Calculated properties

With HSE, we obtain for an O vacancy with 2 N in place of 2 O beside it near the interface of amorphous SiO2 on amorphous InGaZnO4 (model 2) (1.3 Å into the amorphous InGaZnO4 from interface 2) (remark: one site in one model; the defect moves or rebonds away from this site) a Hirshfeld spin population of the most spin-polarized atom, N, charge state +3 of 0.54 Bohr magnetons. With r²SCAN, we obtain for Ag incorporated on the Zr sublattice (AgZr) in baddeleyite (zirconia) (charge state +1) (remark: metastable, as the same atoms form a lower defect; the ground state's spin is unsure) an average net Bader charge of 2 oxygen atoms at a distance of 2.0 Å from the defect centre of -1.02 e, an average Bader charge of 3 O atoms 2.1 Å from the defect center (lower-valued of 2 types at that distance) of -1.14 e, a net Bader charge of one oxygen atom located 2.1 Å from the center of the defect, for the higher-valued of 2 kinds of site there of -1.04 e, a Bader atomic charge at a single O site (distance to defect centre: 2.8 Å) of -1.29 e, a Bader atomic charge at a single Zr site (distance to defect centre: 3.2 Å) of 2.66 e and an average net Bader charge of 2 zirconium atoms at a distance of 3.4 Å from the defect centre of 2.67 e. Calculations on vacancy-mediated Pt diffusion in rhenium (#194) (substitutional on the Re site, paired with V_Re) with RPBE on r²SCAN geometries (remark: the same calculation in r2SCAN missed its lab check on differences between solutes) yield a Q with thermal equilibrium vacancies of 5.08 eV and an extrinsic diffusion activation energy (fixed vacancy concentration) of 1.95 eV. With HSE, we obtain for the W–Sc complex (WHf–ScHf) in monoclinic hafnium oxide (charge +2, spin 1/2, about C1 symmetry, nucleus: Hf with 7 O at 2.04 to 2.25 Å, 2.25 Å from the atom with the most spin) (remark: the isotropic part lacks core polarization) a ¹⁷⁷Hf HFC principal value A_ii (lowest in magnitude) of -12.2 MHz, a ¹⁷⁷Hf principal hyperfine coupling constant (middle by magnitude) of -13.0 MHz and a ¹⁷⁷Hf principal hyperfine coupling constant (largest in magnitude) of -14.4 MHz. Calculations on an N vacancy (charge -1; 4.0 Å into the Al0.25Ga0.75N from the interface at the Ga face (0001) of Al0.25Ga0.75N; nearest its centre are Al at 1.8 Å, Ga at 1.8 Å and Ga at 1.9 Å) in a stack of Al2O3 on (0001) Al0.25Ga0.75N with PBEsol on HSE06 geometries (remark: atoms' shifts narrowly missed their lab check; one small model of the interface; the glass has partly ordered) yield a defect-induced chemical shift of the nitrogen 1s binding energy (initial state, one atom, highest value among 3 environments at 3.3 Å from the defect centre) of -0.42 eV and an initial-state contribution to the defect-induced N 1s binding-energy shift of an atom 3.4 Å from the defect's center of -0.78 eV. Calculations on adsorbed O3 on Ru(0001) with preadsorbed C2H5 at 4.9 per nm² (slab cell with a surface area of 1.02 nm²) with optB88-vdW//rev-vdW-DF2 (remark: the same calculation in rev-vdW-DF2 missed its lab check on clean surfaces; includes a transfer of charge that depends on the cell, and is probably overstated; an adsorbed state may be short-lived; only a state on top of the layer, and a chemisorbed one may have been missed; it may split as it lands; the layer has a lower arrangement that the search missed; the search may have missed a lower arrangement of the layer) yield an adsorbate binding energy (negative = attractive) of -1.14 eV. With harmonic transition-state theory on optB88-vdW//rev-vdW-DF2, we obtain for CH3CH(CH3)OH(ad) → CH3C(CH3)OH(ad) + H(ad) on EtCp/Rh(111) (EtCp precoverage 1.9 × 10¹⁴ cm⁻²) (slab cell with a surface area of 1.57 nm²) (remark: the same calculation in rev-vdW-DF2 missed its lab check on clean surfaces' barriers; any barrier to entering the layer is left out; may be too fast, as any rise to the separated fragments isn't counted) a log₁₀ of the reaction probability per gas-surface collision at 300 °C, without blocking by the layer of -3.1. Calculations on an O atom (bonded to 2 Ga and 2 Zn; to 1 Ga and 2 Zn without the defect; 3.21 Å from the defect) at interstitial H (charge -1; as a hydroxyl; nearest metals Zn at 2.2 Å, Zn at 2.4 Å, Ga at 2.4 Å, Zn at 2.7 Å and Zn at 2.8 Å) in amorphous In-Ga-Zn oxide (In:Ga:Zn = 1:3:6) with HSE06 on r²SCAN geometries (remark: such values missed their lab check; a learned potential made the glass; metals trap two of the electrons, and in HSE06 such forms are almost never as stable as charge +1; includes a lasting rearrangement of the glass) yield a ¹⁷O quadrupole coupling constant (C_Q) of 1.53 MHz. Calculations on a vacant O site near the interface of SiO2 on 4H-SiC (0001) and (000-1) (SiO2 on C-face 4H-SiC(000-1), 1.7 Å from interface 2 into the amorphous SiO2, 2 Si neighbours, Fermi level at the valence-band maximum of 4H-SiC, relative to O2 molecules) with HISS (remark: one site in one model; involves a charge that breaks a bond of the interface's own; not checked against measurements) yield a ΔH_f (q = -1) of 8.99 eV and a ΔH_f (q = -2) of 12.87 eV. Calculations on interstitial-type N defect near the boundary of a SiO2 layer on Si3N4 (3.1 Å past interface 1 into the amorphous Si3N4, for q = +1 bound to 1 N + 2 Si, for q = -3 bound to 3 Si) with HSE (remark: one site in one model; a metastable level; this method missed its lab check) yield an E_t − E_v (-1/-2), a-Si3N4 of 3.37 eV, a trap depth below the conduction band of amorphous Si3N4, -1/-2 transition of 1.07 eV, an E_t − E_v (-1/-2), a-SiO2 of 5.79 eV, a trap depth below the conduction band of amorphous SiO2, -1/-2 transition of 1.68 eV, an E_t − E_v (-2/-3), a-Si3N4 of 3.10 eV and a trap depth below the conduction band of amorphous Si3N4, -2/-3 transition of 1.34 eV. Calculations on Pd on C's site in C (Fd-3m) (charge -1, spin 3/2, about Td symmetry, nucleus: C with 4 C at 1.52 to 1.55 Å, 3.93 Å from the atom with the most spin, mean of 12 alike) with r²SCAN on HSE06 geometries (remark: in a test radical the isotropic part was over 25% off the all-electron value) yield a carbon-13 contact hyperfine coupling of 14.2 MHz and a b(¹³C) (where A∥ = a + 2b) of 1.24 MHz. With r²SCAN + Boltzmann transport, we obtain for HfAu3 (Pmmn) (with the a axis shorter than b) (remark: this method missed its lab check) an electrical resistivity due to phonon scattering at 295 K, current along a of 21.7 micro-ohm cm, a phonon-limited electrical resistivity along b at 295 K of 14.4 micro-ohm cm, an electron-phonon resistivity at 295 K along [001] of 34.3 micro-ohm cm and a direction-averaged phonon-limited resistivity at 295 K of 20.8 micro-ohm cm. With r²SCAN ΔSCF on r²SCAN+rVV10 geometries, we obtain for a C atom (bonded to 2 H and 2 C) of intact adsorbed EtCOOH on bare Co(0001) (coverage 1.19 per nm²) (remark: its lab check passed, but had no case like this; the hole is probably overscreened in this small cell; a charge-transfer final state, so the main line may lie higher) a binding energy of the C 1s photoemission line (zero at the Fermi level, calibrated using one measured line) of 286.10 eV. With r²SCAN, we obtain for an In atom (bonded to 6 O at 2.14 to 2.26 Å) in amorphous indium-zinc oxide (2:1 In:Zn) (pristine, quenched model 6) (remark: such values missed their lab check, which had only other elements; a learned potential made the glass; the sign means little, as η is near 1) a ¹¹⁵In quadrupolar coupling constant C_Q of 173 MHz and an EFG asymmetry parameter η of 0.91. Calculations on an O atom (bonded to 2 In and 2 Zn; 3.86 Å from the defect) at interstitial H (charge -1; as H on metal; nearest metals Zn at 1.9 Å, In at 1.9 Å, In at 2.1 Å, In at 3.1 Å and In at 3.2 Å) in a-In–Ga–Zn–O with cation ratio In:Ga:Zn = 3:1:1 with HSE06 on r²SCAN geometries (remark: such values missed their lab check; a learned potential made the glass; usually not the lowest form at this charge; includes a lasting rearrangement of the glass) yield a ¹⁷O quadrupole coupling constant (C_Q) of 1.53 MHz. With r²SCAN+rVV10, we obtain for a β-Ga2O3(010) slab in vacuum (10 cation layers, bulk space group C2/m) (indexed with a = 12.2 Å, b = 3.0 Å, c = 5.8 Å, coverage of 3 NH3 per 69 Å² on each surface) (remark: not checked against measurements) an effective coordination number (ECN) in cation layer 1 from the surface, top and bottom averaged of 4.3, an effective coordination number (ECN) in cation layer 2 from the surface, top and bottom averaged of 4.7, an effective coordination number (ECN) in cation layer 3 from the surface, top and bottom averaged of 4.9, an effective coordination number (ECN) in cation layer 4 from the surface, top and bottom averaged of 4.9 and an effective coordination number (ECN) in cation layer 5 from the surface, top and bottom averaged of 4.9. Calculations on a polar Pca2_1 HfO2(111) slab between the (0001) faces of two ruthenium electrodes shorted together (6 cation planes thick, hcp Ru strained to fit the film, abrupt single-domain model, polarization counted from cubic fluorite, with 1/2 F added for each outermost cation at its top interface, polarized toward the top interface) with PBEsol on r²SCAN+rVV10 geometries (remark: the same calculation in HSE06 missed its lab check) yield an electron barrier Φ_e at the interface with negative bound polarization charge of 1.89 eV, an electron Schottky barrier height with polarization pointing toward the interface of 1.97 eV, a hole SBH at the interface on the tail side of the polarization vector of 2.53 eV and a hole Schottky barrier height with polarization pointing toward the interface of 2.46 eV. With TASK on r²SCAN geometries, we obtain for Ge (Fd-3m) with S on 1.56% of the Ge sites (6.8×10²⁰ cm⁻³) (periodic array of neutral dopants, at the undoped r2SCAN lattice, no spin-orbit coupling, conduction band edge taken at L) (remark: not checked against measurements; the band edge that is followed isn't the host's outermost in this method; its carriers are neither clearly free nor bound) a theoretical bandgap shift upon doping, measured between the host-like band edges of -0.022 eV. With r²SCAN molecular dynamics, we obtain for one impact of a neutral 50 eV Ar atom on bare α-quartz SiO2(0001), closed by siloxane bridges (incident along the normal, on a line that passes 1.66 Å from O at the top and 1.59 Å from O 0.2 Å below the top, slab at 0 K, depths below the host's highest atom, negative above it) (remark: one trajectory, not a mean) a shortest projectile–atom distance in the 0.8 fs snapshot of 3.32 angstrom, a shortest projectile–atom distance in the 5 fs snapshot of 2.78 angstrom, a shortest projectile–atom distance in the 9.2 fs snapshot of 2.30 angstrom, a shortest projectile–atom distance in the 13.5 fs snapshot of 1.95 angstrom, a shortest projectile–atom distance in the 18.2 fs snapshot of 1.79 angstrom and a shortest projectile–atom distance in the 23.3 fs snapshot of 1.94 angstrom. Calculations on the reaction O-H* + In(EtCp) → O-In* + EtCpH (first ligand exchange) on bixbyite In2O3(111) ALD starting surface with 3.4 bridging hydroxyls (OH) per nm² (in-plane supercell area 1.78 nm²) with HSE06-D3(BJ)//r²SCAN+rVV10 (remark: not checked against measurements; a bond of the adsorbed molecule has already changed; its electronic state is in doubt) yield a precursor-state adsorption energy before reaction (negative = bound) of -1.42 eV. With r²SCAN with HSE06 band edges, we obtain for interstitial Cu in luzonite Ga3AlAs4 (P-43m) (an ordered alloy, with the pure elements as reservoirs) (remark: a lower state may be missing; not checked against measurements) a defect formation energy E^f for a mid-gap Fermi level of 1.62 eV and a q minimizing the formation energy E_f(q) at E_F = E_g/2 above the VBM of 1 e. Calculations on Ga on Sn's site in rutile SnO2 (P42/mnm) (net spin 2 μB at charge +1 and 1 μB at charge 0, in a metastable form at charge 0) with HISS + one-dimensional multiphonon theory with HSE06 coupling (remark: other routes probably dominate; such values missed their lab check badly, and real capture can be far faster) yield a direct multiphonon electron capture cross-section at 300 K, charge state +1 of 3e-23 cm². With r²SCAN ΔSCF, we obtain for an O atom (neighbours Ga at 1.83 Å (which has 4 O), Ga at 1.90 Å (3 O), Zn at 2.09 Å (4 O); 2.79 Å from the defect) at interstitial H (charge -1; as H on metal; nearest metals Ga at 1.6 Å, Ga at 2.7 Å, Zn at 3.0 Å, Zn at 3.0 Å and Ga at 3.1 Å) in amorphous gallium-zinc oxide (2:1 Ga:Zn) (remark: not checked against measurements; a learned potential made the glass; usually not the lowest form at this charge; without the cell's charged background, about 0.2 eV higher per unit of positive charge) an O 1s chemical shift in binding energy, referenced to the average of all O sites in the defect-free film of 0.00 eV. Calculations on the Mo(211) surface carrying 1.0 adsorbed bromine atoms per nm², with no termination before adsorption (0.97 nm² slab cell) with rev-vdW-DF2//r²SCAN+rVV10 (remark: r2SCAN+rVV10 missed its lab check on level shifts; r2SCAN+rVV10's magnetism here may be an artefact) yield a work function (WF) of 4.49 eV and a change in work function from the unmodified surface of 0.14 eV. With RPBE//rev-vdW-DF2, we obtain for CoCl2 adsorbed on the Si-terminated CoSi2(111) surface precovered with 16.1 Si atoms/nm² (slab cell with a surface area of 1.12 nm²) (remark: the same calculation in rev-vdW-DF2 missed its lab check on clean surfaces; it may split as it lands) an adsorbate binding energy (negative = attractive) of -2.25 eV and a ΔΔE_ads vs. clean surface (positive = weaker binding) of 0.11 eV. Calculations on an O atom (bonded to 2 Si at 1.60 to 1.63 Å with an angle of 154°; 4.2 Å from the defect's centre; 0.3 Å into the amorphous SiO2 from the interface) at a Si vacancy with added 3 H (charge -1; 3.3 Å into the Si from the interface) in a stack of model 3 of the SiO2/Si(001) interface with r²SCAN ΔSCF on HSE06 geometries (remark: atoms' shifts narrowly missed their lab check; one small model of the interface) yield a ΔBE(O 1s) vs. the interior mean of defect-free amorphous SiO2 of -1.25 eV. With r²SCAN, we obtain for a Ga atom (bonded to 5 O at 1.85 to 2.23 Å) in amorphous In-Ga oxide (In:Ga = 1:5) (defect-free, quenched sample 5) (remark: such values missed their lab check; a learned potential made the glass) a ⁷¹Ga quadrupole coupling C_Q (eQV_zz/h) of 8.9 MHz and an EFG asymmetry parameter η of 0.71. With LC-ωPBE + transition-state theory with a kT/h prefactor, we obtain for a Si dangling bond (Si_2O≡Si•) near the interface of the HfO2/SiO2 stack with Si(001) (model 2) (0.5 Å into the Si from interface 1, the upper (001) face of Si against SiO2, total charge 0, reaction: Si• + HF → Si-F + H) (remark: one path at one site in one model; the released atom ends up bonded, not free; an end point may not be fully relaxed; not checked against measurements) a log10(k_rev/s⁻¹) with zero-point energy correction at 125 °C of -29.8 and a log10(k_rev/s⁻¹) with zero-point energy correction at 400 °C of -12.1. Calculations on wurtzite Zn0.67Mg0.33O with Na on 8.33% of the cation sites and compensating vacancies on 4.17% of the O sites (0 GPa, Zn28Mg16Na4O46 quasirandom supercell, single configuration) with r²SCAN+rVV10 (remark: not checked against measurements) yield an a-axis length of 3.271 angstrom and a unit-cell parameter c of 5.176 angstrom. Calculations on one impact of a neutral 25 eV Cl atom on rearranged form of bare β-Si3N4(0001) (incident along the normal, aimed at a point 0.1 Å from the highest Si atom, on a line that passes 0.10 Å from Si 0.6 Å below the top and 1.66 Å from N at the top, slab at 0 K) with r²SCAN molecular dynamics (remark: not checked against measurements; one trajectory, not a mean) yield a relaxed depth d of the Cl that remains, measured down from the host's highest atom of -1.0 angstrom, a broken-bond count in the slab among the atoms that remain, after relaxation of 2 and a number of bonds newly made in the slab between the atoms left, after relaxation of 1. With r²SCAN+rVV10, we obtain for interstitial Al in Mg3CdTe4 (P-43m) (an ordered alloy) (remark: the spin is unsure; a lower state may be missing) a N_unpaired (q = +3) of 0.0, a N_unpaired (q = +1) of 0.0, a N_unpaired (q = 0) of 1, a N_unpaired (q = -1) of 0.0 and an Al site-projected magnetic moment inside the PAW augmentation sphere, defect charge 0 of 0.05 Bohr magnetons. With PBEsol at r²SCAN's lattice, we obtain for the Be–Zn complex (Be_i–Zn_Ga) in hexagonal gallium nitride (charge +1, Cs symmetry, local vibrational mode: the 2nd highest of 7) (remark: may lie within the host's longitudinal optical band) a ν_harm of 767 1/cm.